First-principles data

| Compound | Space group | System | Theory | Remark | Result | measured |
|---|---|---|---|---|---|---|
| Ca3Pt2In3 | P-62m | (10-10) surface, 12.7 Å film | vdW-DF-cx | - | vacuum work function 3.1 eV | - |
| SrZn2P2 | P-3m1 | Cu substituting for Zn, 1 in 12 | AM05 | doubtful: it includes the strain energy of another functional's geometry | substitution energy E$_{sub}$ 0.7 eV | - |
| In4Ga3AlAs8 | Pm | neutral Ga-on-As antisite (site 2 of 8), 32-atom cell | r2SCAN | - | mean radial displacement of the defect's first coordination shell (positive outward) 0.003 Å; maximum host-atom displacement 0.129 Å | - |
| Ca$_3$N$_3$V | Cmcm | (001) slab, 5.0 Å film | HISS | - | calculated E$_g$ (direct) 1.889 eV | - |
| BGaNP | P3m1 | neutral gallium self-interstitial, 36-atom cell, from the pure elements | r2SCAN | - | ΔE$_f$ 7.7 eV | - |
| EuGe$_3$Pd | I4mm | (100) slab, 4.4 Å film | PBEsol | - | density of states within about 0.2 eV of the Fermi energy 1.138 states/eV per atom; electron spin polarization in an energy window around E$_F$ 41.96 %; largest local spin magnetic moment μ$_{spin}$ 6.760 Bohr magnetons | - |
| HfZr$_2$ | P6/mmm | (10$\bar{1}$0) slab, 12.9 Å film | HISS | - | calculated band gap 0.0 eV | bulk HfZr2 (phase not stated): band gap = 0 eV (a metal, no gap) |
| H$_2$Ra$_2$Te | I4/mmm | (101) slab, 12.7 Å film | PBEsol | - | ionization energy 2.7 eV | - |
| Bi$_2$OSr$_3$ | Cmcm | - | SevenNet-0 (machine-learned potential) | - | isotropic shear modulus μ (Hill approximation) 11.60 GPa; modulus of elasticity (Hill average) 30.56 GPa; Voigt-Reuss-Hill Poisson ratio ν$_{VRH}$ 0.318; longitudinal sound speed in the polycrystalline material 2.712 km/s; S-wave velocity of the polycrystalline material 1.402 km/s; θ$_D$^el 146.1 K | - |
| Co$_4$IrRu$_2$Ti | C2/m | rhodium incorporated on the cobalt sublattice (site 1 of 3), 1 in 16 | SOGGA | - | density of states within about 0.4 eV of the Fermi energy 1.273 states/eV per atom | - |
| Mg2SiO4 | Cmc21 | Rh substituting for Si, 1 in 6 | HSE06 | - | calculated largest spacing between adjacent energy levels near the Fermi level 2.130 eV; calculated HOMO-LUMO energy gap ΔE$_{HL}$ 1.821 eV; net spin magnetisation per cell 1 Bohr magnetons; largest local spin magnetic moment μ$_{spin}$ 0.582 Bohr magnetons | undoped Mg2SiO4 (forsterite, Pnma): band gap = 8.8 eV (298 K, approximate value) |
| AsLa$_2$Ni$_2$P | P$\bar{6}$m2 | - | r2SCAN | - | density of states within about 0.2 eV of the Fermi energy 0.402 states/eV per atom | - |